DFT results

Crystal, Symmetry, Case, experimental value, Method, Remark, Result
BiSbSeTe2, -, "neutral Te vacancy defect (site 4 of 4) in a sheet, 20-atom simulation cell", -, r2SCAN+D3(BJ), doubtful, electron affinity χ 4.43 eV
Ge5Si, P3m1, -, -, BLYP, -, calculated Eg 0.00 eV
BiSb3Se4Te2, Pm, -, -, PET-OMAD-S+D3(BJ) (machine-learned potential), -, average volume per atom 26.8 A^3/atom
InGaAl2N4, P3m1, "(11-20) surface, 6.5 Å film", -, HSE06@PBE, -, electron affinity χ 3.91 eV
In2GaP2As, P3m1, "substitutional Pb on the In site (site 4 of 4), 1/12 substitution", -, DFT-PBEsol, doubtful, cell spin magnetic moment 0.375 Bohr magnetons; largest local magnetic moment (spin contribution) 0.044 Bohr magnetons
Mo2S2SeTe, Cm, "free-standing 2D crystal, thickness of 2 layers", -, HSE06@PBE, -, calculated Eg 0.88 eV
B2 ScRu, Pm-3m, "(110) surface, 13.6 Å film", -, DFT-PBE, -, average DOS within approximately ±0.2 eV of the Fermi level 0.889 states/eV per atom
NbSe2, P63/mmc, "sheet, 2 layers", -, PBE+D3(BJ), -, average DOS within approximately ±0.2 eV of the Fermi level 0.893 states/eV per atom
Cd3S2Se, P3m1, -, -, DFT (LDA), -, calculated largest spacing between adjacent energy levels near the Fermi level 0.425 eV; calculated HOMO-LUMO gap 0.425 eV
Cd2Sb2O7, Fd-3m, "neutral Sb vacancy, 44-atom cell", -, DFT-HSE06, -, calculated largest spacing between adjacent energy levels near the Fermi level 1.010 eV; calculated HOMO-LUMO gap 0.285 eV; cell spin magnetic moment 5 Bohr magnetons; largest local magnetic moment (spin contribution) 0.768 Bohr magnetons
WMn, Cmmm, -, -, DFT-PBEsol, -, a-axis length 3.099 Å; lattice constant b 4.281 Å; unit-cell parameter c 4.053 Å; crystal density 14.75 g/cm³; average nearest-neighbor distance 2.551 Å; shortest interatomic distance 2.551 Å
wurtzite InN, P63mc, "(10-10) surface, 12.3 Å film", bulk InN (P63mc): band gap 0.7 eV (approximate), DFT-PBEsol, -, calculated min. direct gap 0.195 eV
zinc-blende gallium(III) nitride, -, "substitutional C on the N site, 1/16 substitution", -, DFT-PBEsol, -, a-axis length 4.507 Å; average nearest-neighbor distance at the 4-coordinate dopant site 1.950 Å; volume change per atom 0.722 %
germanium(IV) sulfide-II (110), -, d_slab = 11.8 Å, bulk GeS2 (phase not stated): band gap 3.4 eV, HSE06@PBE, -, calculated Eg 3.16 eV
Ta3CN2 (010), Amm2, d_slab = 4.6 Å, -, PET-OMAD-S (machine-learned potential), -, γ_surf 3.11 J/m^2
Ag3W, Fm-3m, -, -, DFT-PBEsol, -, ω_max(Γ) of the simulation cell 173.4 cm⁻¹
SnPbSe2, -, free-standing 2D crystal, -, MACE-MPA-0 (machine-learned potential), -, heat of formation -0.46 eV/atom
ZrCo2, Fd-3m, -, -, RPBE, -, average DOS within approximately ±0.4 eV of the Fermi level 1.244 states/eV per atom
Al4TeSeS2, P3m1, "neutral Al vacancy defect (site 1 of 4), 32 atoms per supercell, pure elements as reference", -, PBE+D3(BJ), -, ΔEf 2.56 eV
Pb7S6Se (100), C2/m, d_slab = 8.6 Å, -, HSE06@PBE, -, electron affinity χ 3.81 eV
TeSeO6, C2, -, -, HSE06@PBE, -, calculated min. direct gap 4.130 eV
Al2TeSe, -, free-standing 2D crystal, -, DFT-r2SCAN, -, calculated largest spacing between adjacent energy levels near the Fermi level 2.013 eV; calculated HOMO-LUMO gap 2.013 eV
TiNbO4 (100), P-421m, d_slab = 9.5 Å, -, DFT-r2SCAN, -, valence band maximum below the vacuum level 4.87 eV
In3GaPSb3, Amm2, -, -, MACE-MPA-0 (machine-learned potential), -, average volume per atom 32.3 A^3/atom
Be2Zn3S4Se, R3m, "neutral Se on the S site (site 2 of 4), 40-atom simulation cell", -, DFT-PBEsol, -, calculated largest spacing between adjacent energy levels near the Fermi level 2.092 eV; calculated HOMO-LUMO gap 2.092 eV
LaNi2Ge2, I4/mmm, -, -, DFT-r2SCAN, doubtful: it includes the strain energy of another functional's geometry, heat of formation -0.71 eV/atom
NaAg2, P6/mmm, "substitutional In on the Ag site, 1/18 substitution", -, DFT-PBE, -, average DOS within approximately ±0.4 eV of the Fermi level 0.267 states/eV per atom
RuRhAl2, P4/mmm, -, -, PET-MAD-S 1.6 (machine-learned potential), -, B0 198 GPa
PdNiGeSi (110), Pmm2, d_slab = 9.3 Å, -, DFT-PBE, doubtful: it includes the strain energy of another functional's geometry, γ_surf 0.75 J/m^2
wurtzite cadmium selenide (10-10), -, d_slab = 7.6 Å, -, PBE+D3(BJ), doubtful: it includes the strain energy of another functional's geometry, γ_surf 0.47 J/m^2
CsGaS2-mC16, C2/c, -, -, rev-vdW-DF2, -, electron effective mass 0.31 m_0
Ga3PAsSb (11-20), P3m1, d_slab = 4.1 Å, -, DFT-PBE, -, valence band maximum below the vacuum level 5.18 eV